{"formula": "CsV3O12Se2(10-10)", "sg": "P63", "case": "outermost layer 2 O, subsurface O, from the bulk band edges", "xc": "HSE06", "ionization potential (IP) [eV]": 8.22}